Computed values

formula & symmetry & case & theory & result \\
\hline
TaWSSe3 & P3m1 & +1.5% biaxial strain in (0001), no Poisson relaxation & optB88-vdW & density of states N(E) averaged over approximately E_F ± 0.2 eV 0.439 states/eV per atom; strain energy 6.662 meV atom⁻¹; average in-plane stress (σ_xx + σ_yy)/2 (tensile > 0) 3.237 GPa \\
Ti2MoWCN & Imm2 & +1.5% biaxial strain in (001), no Poisson relaxation & optB88-vdW & density of states N(E) averaged over approximately E_F ± 0.2 eV 0.852 states/eV per atom; strain energy 10.10 meV atom⁻¹; average in-plane stress (σ_xx + σ_yy)/2 (tensile > 0) 7.982 GPa \\
TaWAl6 & P4/mmm & - & r²SCAN & density of states N(E) averaged over approximately E_F ± 0.2 eV 0.390 states/eV per atom \\
LaAu2Si2 & I4/mmm & at the lattice parameters of LaCu2Si2 & PBE & density of states N(E) averaged over approximately E_F ± 0.2 eV 0.252 states/eV per atom \\